Simulation summary

Sc2SbSe2 (R-3m) by r2SCAN+rVV10 => magnetic moment 0.0 μB per atom
LiTlBa2Mg4W2O8(PO4)4 (R3) by r²SCAN => magnetic moment 0.0 μB per atom
LiMgHf2HgB7 (P-3m1) by r²SCAN => magnetic moment 0.0 μB per atom
Sr16PdSn7O30(O2) (Pm) by r2SCANh => magnetic moment 0.0 μB per atom
RaZn7Sc16O32 (Cm) by r2SCANh => magnetic moment 0.0 μB per atom
lead hafnate (R-3c) by r²SCAN => magnetic moment 0.0 μB per atom
tricopper silicide (Pmmn) by r²SCAN => magnetic moment 0.0 μB per atom
monoclinic scandium oxyfluoride (P2_1/c) by r²SCAN => magnetic moment 0.0 μB per atom
Ta6CN2 (P-31m) by GGA-PBEsol => magnetic moment 0.0 μB per atom
Ba3AuO4 (Cmmm) by r2SCAN+rVV10 => magnetic moment 0.0 μB per atom
In3W2Se7 (P-6) by r²SCAN => magnetic moment 0.0 μB per atom
BiO2 (Pna21) by r²SCAN => magnetic moment 0.0 μB per atom
GaTi36O18 (P3m1) by r²SCAN (remark: the magnetic order is undecided) => magnetic moment 0.0 μB per atom
NdBCS (Cmce) by r²SCAN (remark: 4f moments left out) => magnetic moment 0.0 μB per atom
CuTiRuO6 (Cmmm) by r2SCANh (remark: the magnetic order is undecided) => magnetic moment 0.0 μB per atom
Cu2TiO3 (C2/m) by r²SCAN => magnetic moment 0.0 μB per atom
Zr3TiO (Pm-3m) by r2SCAN+rVV10 => magnetic moment 0.0 μB per atom
Ruddlesden–Popper LiLaTiO4 by r²SCAN => magnetic moment 0.0 μB per atom
Na3CaY3O7 (R3) by HSE => magnetic moment 0.0 μB per atom
Sr2BiTaO6 (P2_1/c) by HSE => magnetic moment 0.0 μB per atom
IrInSi3P4 (P1) by r²SCAN => magnetic moment 0.0 μB per atom
Sn7O8 (F-43m) by r²SCAN => magnetic moment 0.0 μB per atom
GdAg7NbV7O8F32 (P1) by r²SCAN (remark: the magnetic order is undecided) => magnetic moment 0.2 μB per atom
Zr4Tl2C2N (R-3m) by r²SCAN => magnetic moment 0.0 μB per atom
TlNb2S4 (R-3m) by r2SCAN+rVV10 (remark: the magnetic order is undecided) => magnetic moment 0.1 μB per atom
calcium nitride (P-3m1) by r²SCAN => magnetic moment 0.0 μB per atom
KGa3F8 (P4/nmm) by r2SCAN+rVV10 => magnetic moment 0.0 μB per atom
delafossite palladium cobaltate (R-3m) by r²SCAN => magnetic moment 0.0 μB per atom
Ca3La2Sb3O14 (C2/m) by r²SCAN (remark: the magnetic order is undecided) => magnetic moment 0.0 μB per atom
Mn8TaSi7N16 (I-4) by r²SCAN => magnetic moment 0.0 μB per atom
LiNiPO4 (Cmcm) by r2SCAN+U+rVV10 => magnetic moment 0.0 μB per atom
CsSc4FeIrTe2 (P4/mmm) by r²SCAN => magnetic moment 0.1 μB per atom